crystal  space group  theory  result
monoclinic GaP2Se3Y6  C2/m, monoclinic  r2SCAN  4d-projected local density of states at the Fermi level per eV per yttrium atom 0.41; 4s-projected local density of states at the Fermi level per eV per gallium atom 0.003; 4p-projected local density of states at the Fermi level per eV per gallium atom 0.35; 3p-projected local density of states at the Fermi level per eV per phosphorus atom 0.054; 4p-projected local density of states at the Fermi level per eV per selenium atom 0.056
hexagonal GeIn3PtRhY3  P-6, hexagonal  r2SCAN  4d-projected local density of states at the Fermi level per eV per yttrium atom 0.56; 4d-projected local density of states at the Fermi level per eV per rhodium atom 0.35; 5d-projected local density of states at the Fermi level per eV per platinum atom 0.12; 5s-projected local density of states at the Fermi level per eV per indium atom 0.028; 5p-projected local density of states at the Fermi level per eV per indium atom 0.37; 4s-projected local density of states at the Fermi level per eV per germanium atom 0.008
trigonal Ca4LaSr2  P3m1, trigonal  r2SCAN  4d-projected local density of states at the Fermi level per eV per strontium atom 0.44; 3d-projected local density of states at the Fermi level per eV per calcium atom 0.28; 5d-projected local density of states at the Fermi level per eV per lanthanum atom 0.59; 4f-projected local density of states at the Fermi level per eV per lanthanum atom 0.056
rhombohedral Cu2SnSr  R-3m, rhombohedral  r2SCAN  4d-projected local density of states at the Fermi level per eV per strontium atom 0.43; 3d-projected local density of states at the Fermi level per eV per copper atom 0.055; 5s-projected local density of states at the Fermi level per eV per tin atom 0.028; 5p-projected local density of states at the Fermi level per eV per tin atom 0.24
orthorhombic CuGe8Y4  Pmm2, orthorhombic  r2SCAN  4d-projected local density of states at the Fermi level per eV per yttrium atom 0.43; 3d-projected local density of states at the Fermi level per eV per copper atom 0.13; 4s-projected local density of states at the Fermi level per eV per germanium atom 0.024; 4p-projected local density of states at the Fermi level per eV per germanium atom 0.25
monoclinic La2Si4Y3  P21/c, monoclinic  r2SCAN  5d-projected local density of states at the Fermi level per eV per lanthanum atom 0.91; 4f-projected local density of states at the Fermi level per eV per lanthanum atom 0.079; 4d-projected local density of states at the Fermi level per eV per yttrium atom 0.95; 3p-projected local density of states at the Fermi level per eV per silicon atom 0.18
orthorhombic NiSr3  Cmcm, orthorhombic  r²SCAN+rVV10  4d-projected local density of states at the Fermi level per eV per strontium atom 0.46; 3d-projected local density of states at the Fermi level per eV per nickel atom 0.21
HfNiPtCu  I-4m2  r2SCAN  5d-projected local density of states at the Fermi level per eV per hafnium atom 0.58; 3d-projected local density of states at the Fermi level per eV per nickel atom 0.23; 5d-projected local density of states at the Fermi level per eV per platinum atom 0.12; 3d-projected local density of states at the Fermi level per eV per copper atom 0.097
orthorhombic In3PtSr  Pnma, orthorhombic  r2SCAN  4d-projected local density of states at the Fermi level per eV per strontium atom 0.31; 5d-projected local density of states at the Fermi level per eV per platinum atom 0.17; 5s-projected local density of states at the Fermi level per eV per indium atom 0.041; 5p-projected local density of states at the Fermi level per eV per indium atom 0.28
hexagonal Ag2GaSc  P63/mmc, hexagonal  r2SCAN  3d-projected local density of states at the Fermi level per eV per scandium atom 1.26; 4d-projected local density of states at the Fermi level per eV per silver atom 0.086; 4s-projected local density of states at the Fermi level per eV per gallium atom 0.023; 4p-projected local density of states at the Fermi level per eV per gallium atom 0.59
La3Ir3Ga  Cmcm  r2SCAN  5d-projected local density of states at the Fermi level per eV per lanthanum atom 0.45; 4f-projected local density of states at the Fermi level per eV per lanthanum atom 0.046; 5d-projected local density of states at the Fermi level per eV per iridium atom 0.27; 4s-projected local density of states at the Fermi level per eV per gallium atom 0.035; 4p-projected local density of states at the Fermi level per eV per gallium atom 0.36
YZr2Sn  Cmcm  r2SCAN  4d-projected local density of states at the Fermi level per eV per yttrium atom 0.71; 4d-projected local density of states at the Fermi level per eV per zirconium atom 0.50; 5s-projected local density of states at the Fermi level per eV per tin atom 0.005; 5p-projected local density of states at the Fermi level per eV per tin atom 0.065
MgPd7Sb2  I4/mmm  r2SCAN  4d-projected local density of states at the Fermi level per eV per palladium atom 0.17; 5s-projected local density of states at the Fermi level per eV per antimony atom 0.049; 5p-projected local density of states at the Fermi level per eV per antimony atom 0.39
hexagonal Al3Ge2La3Ni  P-62m, hexagonal  r2SCAN  5d-projected local density of states at the Fermi level per eV per lanthanum atom 0.59; 4f-projected local density of states at the Fermi level per eV per lanthanum atom 0.061; 3d-projected local density of states at the Fermi level per eV per nickel atom 0.60; 3p-projected local density of states at the Fermi level per eV per aluminum atom 0.25; 4s-projected local density of states at the Fermi level per eV per germanium atom 0.019; 4p-projected local density of states at the Fermi level per eV per germanium atom 0.19
hexagonal CGa2Mo2  P63/mmc, hexagonal  r2SCAN  4d-projected local density of states at the Fermi level per eV per molybdenum atom 0.73; 4s-projected local density of states at the Fermi level per eV per gallium atom 0.010; 4p-projected local density of states at the Fermi level per eV per gallium atom 0.11; 2p-projected local density of states at the Fermi level per eV per carbon atom 0.034
tetragonal RhScZnZr  P4mm, tetragonal  r2SCAN  3d-projected local density of states at the Fermi level per eV per scandium atom 0.50; 4d-projected local density of states at the Fermi level per eV per zirconium atom 0.95; 4d-projected local density of states at the Fermi level per eV per rhodium atom 0.61; 3d-projected local density of states at the Fermi level per eV per zinc atom 0.016
monoclinic Mg3Rh2Sr2  C2/m, monoclinic  r2SCAN  4d-projected local density of states at the Fermi level per eV per strontium atom 0.56; 4d-projected local density of states at the Fermi level per eV per rhodium atom 0.46
tetragonal Ge2MgNi9  P4/mmm, tetragonal  r2SCAN  3d-projected local density of states at the Fermi level per eV per nickel atom 0.73; 4s-projected local density of states at the Fermi level per eV per germanium atom 0.033; 4p-projected local density of states at the Fermi level per eV per germanium atom 0.17
BaIr2Ga9  P6/mmm  r2SCAN  5d-projected local density of states at the Fermi level per eV per barium atom 0.17; 5d-projected local density of states at the Fermi level per eV per iridium atom 0.13; 4s-projected local density of states at the Fermi level per eV per gallium atom 0.020; 4p-projected local density of states at the Fermi level per eV per gallium atom 0.12
monoclinic AgHfSc  C2/m, monoclinic  r2SCAN  3d-projected local density of states at the Fermi level per eV per scandium atom 0.75; 5d-projected local density of states at the Fermi level per eV per hafnium atom 0.71; 4d-projected local density of states at the Fermi level per eV per silver atom 0.033
monoclinic Ag2Ca2Ge  C2/c, monoclinic  r2SCAN  3d-projected local density of states at the Fermi level per eV per calcium atom 0.18; 4d-projected local density of states at the Fermi level per eV per silver atom 0.018; 4s-projected local density of states at the Fermi level per eV per germanium atom 0.026; 4p-projected local density of states at the Fermi level per eV per germanium atom 0.19
monoclinic AsBa2BiSn  P21/m, monoclinic  r²SCAN+rVV10  5d-projected local density of states at the Fermi level per eV per barium atom 0.031; 5s-projected local density of states at the Fermi level per eV per tin atom 0.029; 5p-projected local density of states at the Fermi level per eV per tin atom 0.048; 6s-projected local density of states at the Fermi level per eV per bismuth atom 0.007; 6p-projected local density of states at the Fermi level per eV per bismuth atom 0.15; 4s-projected local density of states at the Fermi level per eV per arsenic atom 0.001
orthorhombic B6Ta2Ti2V  Cmmm, orthorhombic  r2SCAN  3d-projected local density of states at the Fermi level per eV per titanium atom 0.36; 5d-projected local density of states at the Fermi level per eV per tantalum atom 0.28; 3d-projected local density of states at the Fermi level per eV per vanadium atom 0.57; 2p-projected local density of states at the Fermi level per eV per boron atom 0.036
Ca3Ni6As5  Pmmn  r2SCAN  3d-projected local density of states at the Fermi level per eV per calcium atom 0.32; 3d-projected local density of states at the Fermi level per eV per nickel atom 0.84; 4s-projected local density of states at the Fermi level per eV per arsenic atom 0.030; 4p-projected local density of states at the Fermi level per eV per arsenic atom 0.49